a-In-Ga-Zn-O (In:Ga:Zn = 1:3:2) containing an H_i defect, 168-atom sample no. 2 | HISS + transition-state theory with r2SCAN prefactors (remark: a learned potential made the glass; the activation energy is too high, to judge by measurements) | log10 of the defect's diffusivity in cm²/s (at 100 °C, Fermi level at the conduction band minimum, with trapping at charge -1) -19.6 | log10 of the defect's diffusivity in cm²/s (at 200 °C, Fermi level at the conduction band minimum, with trapping at charge -1) -15.6 | log10 of the defect's diffusivity in cm²/s (at 300 °C, Fermi level at the conduction band minimum, with trapping at charge -1) -13.0 | log10 of the defect's diffusivity in cm²/s (at 400 °C, Fermi level at the conduction band minimum, with trapping at charge -1) -11.2
Cl2 adsorbed on fluorinated β-Ga2O3(010), with 2.9 terminal F and 8.7 bridging F per nm², coverage 0.73 per nm², intact | ωB97M-V//r2SCAN+rVV10 (remark: not checked against measurements; the surface is metastable, as it has a lower form) | adsorption energy (negative if bound) -0.54 eV
O-site vacancy in an amorphous InGaZnO<sub>4</sub> model cooled at 3 K/ps, 168-atom sample no. 3, Fermi level at the conduction band minimum, against ½O2 | DD-PBE0 (remark: a learned potential made the glass; not checked against measurements) | lowest formation energy plus long-range migration barrier (charge +2) 4.35 eV
gaseous TiCl3(OSiMe3)⁺, doublet, cation of: trichloro(trimethylsiloxo)titanium | ωB97X-D3(BJ) | shortest Ti-Cl distance (center to ligand) 2.139 Å | longest Ti-Cl distance (center to ligand) 2.165 Å | Ti-O distance 1.819 Å | smallest Cl-Ti-Cl angle 110 degrees | largest Cl-Ti-Cl angle 113 degrees | smallest Cl-Ti-O angle 104 degrees
gaseous Ge(OAc)2, name: bis(acetato)germanium | binary-encounter-Bethe (BEB) theory on Hartree-Fock orbitals with an ωB97M-V threshold (remark: not checked against measurements) | total electron-impact ionization cross section at 10 eV 0.0833 Å² | total electron-impact ionization cross section at 12 eV 0.391 Å² | total electron-impact ionization cross section at 15 eV 1.25 Å² | total electron-impact ionization cross section at 20 eV 4.05 Å² | total electron-impact ionization cross section at 30 eV 9.31 Å² | total electron-impact ionization cross section at 50 eV 14.3 Å²
bare (100) facet of TiN, etch step *Ti + *NH2 + HBr(g) → *Ti-Br + NH3(g) (HBr turning NH2 into NH3; once the site has reacted with 2 HBr), 1.16 nm² cell | r2SCAN+rVV10 (remark: not checked against measurements; a barrierless path may exist) | activation barrier (from the start of the path) 0.49 eV | transition-state energy (relative to the separated reactants) -0.44 eV | reverse barrier (from the adsorbed products) 1.98 eV | overall barrier (largest rise from any state to a later one, desorption included) 1.07 eV
gas-phase dissociation Sn(SMe)4 → Sn(SMe)3 + SMe | ωB97M-V//ωB97X-D3(BJ) (remark: not checked against measurements) | bond dissociation energy at 0 K 2.81 eV
SiH<sub>2</sub>Cl adsorbate on a Mo/Si-terminated (110) slab of tetragonal MoSi<sub>2</sub> | RPBE//rev-vdW-DF2 (remark: the same calculation in rev-vdW-DF2 missed its lab check) | formation energy (against SiH4(g), HCl(g) and H2(g)) -1.28 eV
reaction Mo((CH3)3CNH)N* + H* → MoN* + (CH3)3CNH2* on Mo/N-terminated β-Mo2N(001) | harmonic transition-state theory on r2SCAN+rVV10//rev-vdW-DF2 (remark: the same calculation in rev-vdW-DF2 missed its lab check on barriers; the saddle is only one stage's, and another may be higher; DFT didn't follow the whole path) | log10 of the forward rate constant in s⁻¹ (200 °C, per site at unit coverages) -9.7 | log10 of the forward rate constant in s⁻¹ (300 °C, per site at unit coverages) -5.7 | log10 of the forward rate constant in s⁻¹ (400 °C, per site at unit coverages) -2.9 | log10 of the backward rate constant in s⁻¹ (300 °C, per site at unit coverages) 4.2
clean Mo(110), reaction HfCl4 → HfCl4* (between the inhibitors) at a full inhibitor layer of trimethoxy(propyl)silane (bound by Si(nPr)(OMe)3 → SiC5H13O2* + CH2O* + ½ H2; 2.0 per nm²), less one molecule per cell,, 1.54 nm² cell, gas at 10 Pa | transition-state theory on rev-vdW-DF2//r2SCAN+rVV10 (remark: not checked against measurements; from a constrained structure, not a true saddle; the top may be a constrained point on the way into the layer; with estimated vibrations) | Arrhenius activation energy of the reaction from the adsorbed state (250 °C) 1.86 eV | log10 of the rate constant of the reaction from the adsorbed state in s⁻¹ (250 °C) -4.4 | log10 of the reverse rate constant in s⁻¹ (250 °C) -7.8 | log10 of the reaction probability per collision (250 °C) -0.1
[MoO<sub>2</sub>(C<sub>9</sub>H<sub>6</sub>NO)(OH)(H<sub>2</sub>O)] in water, distorted octahedral, singlet, ligand bound by 1 phenolic O and 1 ring N; ligand, in any protonation state: 8-hydroxyquinolinate | ωB97M-V/SMD//B3LYP-D4 with no outer waters | intrinsic atomic orbital charge on Mo 1.85 e | intrinsic atomic orbital charge on the 8-hydroxyquinolinate ligand -0.32 e | intrinsic atomic orbital charge on the hydroxide ligand -0.40 e | mean intrinsic atomic orbital charge per oxo ligand -0.62 e | intrinsic atomic orbital charge on the water ligand 0.11 e | intrinsic atomic orbital charge on the most positive H 0.433 e
zinc-blende InAs (F-43m), Mg on In's site | DD-RSH-CAM + a hydrogenic model with r2SCAN's band mass (remark: spin-orbit coupling matters here, and is left out; this method missed its lab check) | transition level above valence band (0/-1) 0.02 eV | transition level below conduction band (0/-1) 0.51 eV
H-passivated Ge(110), reaction SiHSiH3(g) + H* → SiH2(SiH3)* (insertion in a surface bond) at a surface Ge atom, 1.36 nm² cell | ωB97M-V//r2SCAN+rVV10 with a CCSD(T) cluster correction (remark: not checked against measurements; a structure isn't fully relaxed) | reaction energy (from the separated reactants to the product) -2.97 eV
Ru<sub>2</sub>SrAs<sub>2</sub> (I4/mmm, No. 139), r2SCAN structure | PBEsol | ballistic conductance per area (across the (001) plane) 0.307 ×10¹⁵ S/m² | ballistic conductance per area (across the (100) plane) 0.321 ×10¹⁵ S/m² | ballistic conductance per area (across the (110) plane) 0.309 ×10¹⁵ S/m² | ballistic conductance per area (across the (101) plane) 0.330 ×10¹⁵ S/m² | ballistic conductance per area (across the (111) plane) 0.314 ×10¹⁵ S/m²
adsorbed NH<sub>2</sub>N on Ni(111) | rev-vdW-DF2 | shortest bond from adsorbate N to surface Ni 1.83 Å | N-N bond length within the adsorbate 1.35 Å | N-H bond length within the adsorbate 1.02 Å
monoclinic (P21/c) Hf0.5Zr0.5O2 with Ge on 6.25% of the cation sites, clamped to the polar phase's (001) plane at +2% biaxial strain, in its own lowest orientation, one quasi-random Hf15Zr15Ge2O64 cell | r2SCAN+rVV10 | density 7.799 g/cm³ | effective polar phonon frequency 339 cm-1